r²SCAN run on Sc3PtCu2 [P-3m1] finished: Sc 3d orbital occupancy per atom = 1.9, occupied Sc 3d band center relative to the Fermi level = -2.27 eV, Pt 5d orbital occupancy per atom = 9.0, occupied Pt 5d band center relative to the Fermi level = -3.99 eV, Cu 3d orbital occupancy per atom = 9.7, occupied Cu 3d band center relative to the Fermi level = -3.28 eV
r²SCAN run on Au5 Pd1 Sn8 [I-4] finished: Au–Sn nearest-neighbor distance = 2.79 Å, Pd–Sn nearest-neighbor distance = 2.90 Å
r2SCAN+U+rVV10 run on Al2 Br2 I6 Mn1 [C2/m] finished: ΔE to next VB (same spin) = 0.09 eV
r²SCAN run on V4Cr3Co [Pmmm] finished: V 3d orbital occupancy per atom = 3.9, occupied V 3d band center relative to the Fermi level = -1.90 eV, Cr 3d orbital occupancy per atom = 5.2, occupied Cr 3d band center relative to the Fermi level = -1.77 eV, Co 3d orbital occupancy per atom = 7.7, occupied Co 3d band center relative to the Fermi level = -2.92 eV